{"compound": "Ru on Si sites of the (113) twin boundary in the C54 polymorph of TiSi₂", "system": "1.4 solute atoms per nm², with a the shortest axis and c the longest", "method": "RPBE", "remark": "not checked against measurements", "segregation energy from the same sort of site in bulk TiSi₂ (negative if bound) at the most stable site [eV]": -2.25}